Calculated properties

Crystal  Space group  experiment  Functional  Remark  Result
CrMoO6  P21/m  -  rev-vdW-DF2  -  ρ 4.108 g/cm^3; average nearest-neighbor distance 1.710 Å; length of lattice vector a 4.041 Å; cell length b 3.576 Å; lattice constant c 13.65 Å; β angle of the conventional unit cell 90.25 °
Hf$_4$Sn$_3$  #191  -  DFT-PBEsol  -  ρ 11.85 g/cm^3; average nearest-neighbor distance 2.837 Å; length of lattice vector a 5.737 Å; lattice constant c 5.263 Å; average distance from the Sn site to its 12 nearest neighbors 3.052 Å
LaGaGe  #187  -  DFT-PBE  -  ρ 6.591 g/cm^3; average nearest-neighbor distance 2.776 Å; length of lattice vector a 4.341 Å; lattice constant c 4.342 Å; average distance from the La site to its 12 nearest neighbors 3.316 Å
TaSi$_7$C$_8$  #156  -  DFT-PBE  -  ρ 4.475 g/cm^3; average nearest-neighbor distance 1.912 Å; length of lattice vector a 3.125 Å; lattice constant c 20.78 Å; average distance from the Ta site to its 4 nearest neighbors 2.075 Å
SnSSe  P2/m  -  PBE+D3(BJ)  -  ρ 5.279 g/cm^3; average nearest-neighbor distance 2.638 Å; length of lattice vector a 5.927 Å; cell length b 3.757 Å; lattice constant c 6.490 Å; β angle of the conventional unit cell 90.62 °
Li$_2$NbAsO$_6$  #146  -  DFT-PBE  -  ρ 4.317 g/cm^3; average nearest-neighbor distance 1.918 Å; length of lattice vector a 5.097 Å; lattice constant c 14.24 Å; average distance from the As site to its 6 nearest neighbors 1.881 Å
CdPbSeTe  #156  -  DFT-PBE  -  ρ 5.813 g/cm^3; average nearest-neighbor distance 2.852 Å; length of lattice vector a 4.447 Å; lattice constant c 8.779 Å; average distance from the Pb site to its 4 nearest neighbors 3.134 Å
YNi$_3$GaBi  #187  -  DFT-PBEsol  -  ρ 9.033 g/cm^3; average nearest-neighbor distance 2.569 Å; length of lattice vector a 5.456 Å; lattice constant c 3.876 Å; average distance from the Ni site to its 8 nearest neighbors 2.614 Å
GaBNAs  P3m1  -  r2SCAN+rVV10  -  ρ 4.999 g/cm^3; average nearest-neighbor distance 2.073 Å; length of lattice vector a 2.629 Å; lattice constant c 9.405 Å; average distance from the As site to its 9 nearest neighbors 2.725 Å
Ba$_2$SrIrO$_6$  #225  -  DFT-PBE  -  ρ 6.679 g/cm^3; average nearest-neighbor distance 2.212 Å; length of lattice vector a 8.648 Å; average distance from the Sr site to its 6 nearest neighbors 2.380 Å
L10 ZnPd  P4/mmm  -  DFT-PBE  doubtful  ρ 9.915 g/cm^3
TaNbC$_2$  #25  -  DFT-PBEsol  -  ρ 10.90 g/cm^3; average nearest-neighbor distance 2.253 Å; length of lattice vector a 2.858 Å; cell length b 3.028 Å; lattice constant c 5.242 Å; average distance from the C site to its 6 nearest neighbors 2.258 Å
L12 FeNi$_3$  -  a = 3.545 Å (AuCu3 I type (L1_2))  DFT-PBEsol  -  ρ 9.074 g/cm^3; average nearest-neighbor distance 2.467 Å; length of lattice vector a 3.488 Å; average distance from the Fe site to its 12 nearest neighbors 2.467 Å
CaPbRu2O6  I-42m  -  DFT-PBEsol  -  ρ 7.769 g/cm^3; average nearest-neighbor distance 2.069 Å; length of lattice vector a 5.441 Å; lattice constant c 7.877 Å; average distance from the Ca site to its 8 nearest neighbors 2.553 Å
LuTaO$_4$  #119  LuTaO4 (phase not stated): density = 9.75 g/cm³  DFT-PBEsol  -  ρ 8.187 g/cm^3; average nearest-neighbor distance 2.006 Å; length of lattice vector a 3.973 Å; lattice constant c 10.79 Å; average distance from the Lu site to its 6 nearest neighbors 2.212 Å
BaPbS$_2$  #166  -  DFT-PBEsol  -  ρ 5.920 g/cm^3; average nearest-neighbor distance 3.038 Å; length of lattice vector a 4.335 Å; lattice constant c 21.13 Å; average distance from the Ba site to its 6 nearest neighbors 3.106 Å
LiCaAuAl  #216  -  DFT-PBEsol  -  ρ 6.223 g/cm^3; average nearest-neighbor distance 2.864 Å; length of lattice vector a 6.613 Å; average distance from the Au site to its 8 nearest neighbors 2.864 Å
Pb$_2$SnTiO$_6$  #123  -  DFT (LDA)  -  ρ 8.993 g/cm^3; average nearest-neighbor distance 2.114 Å; length of lattice vector a 3.977 Å; lattice constant c 7.904 Å; average distance from the Sn site to its 6 nearest neighbors 2.009 Å
NaLaO$_2$  #166  -  DFT-PBE  -  ρ 4.867 g/cm^3; average nearest-neighbor distance 2.503 Å; length of lattice vector a 3.684 Å; lattice constant c 16.89 Å; average distance from the La site to its 6 nearest neighbors 2.451 Å
NaAsF4  Cmcm  -  DFT-PBEsol  -  ρ 2.496 g/cm^3; average nearest-neighbor distance 1.898 Å; length of lattice vector a 7.702 Å; cell length b 8.205 Å; lattice constant c 7.325 Å; average distance from the As site to its 4 nearest neighbors 1.849 Å
HfNbSi$_4$  #22  -  DFT-PBE  -  ρ 6.889 g/cm^3; average nearest-neighbor distance 2.595 Å; length of lattice vector a 4.951 Å; cell length b 8.514 Å; lattice constant c 8.778 Å; average distance from the Nb site to its 10 nearest neighbors 2.770 Å
rock-salt HgTe  -  HgTe (zincblende, F-43m): density = 8.12 g/cm³ (300 K)  DFT-PBEsol  -  ρ 10.04 g/cm^3; average nearest-neighbor distance 3.005 Å; length of lattice vector a 6.009 Å; average distance from the Te site to its 6 nearest neighbors 3.005 Å
TiFe  #221  density = 6.5 g/cm³ (298 K, as-cast), a = 2.978 Å (CsCl type, about 50 at% Fe)  DFT-PBEsol  -  ρ 6.968 g/cm^3; average nearest-neighbor distance 2.523 Å; length of lattice vector a 2.913 Å; average distance from the Fe site to its 12 nearest neighbors 2.653 Å
NaLaZr$_2$O$_6$  #44  -  DFT-r2SCAN  -  ρ 5.408 g/cm^3; average nearest-neighbor distance 2.149 Å; length of lattice vector a 5.807 Å; cell length b 8.095 Å; lattice constant c 5.752 Å; min. NN distance for Zr 2.078 Å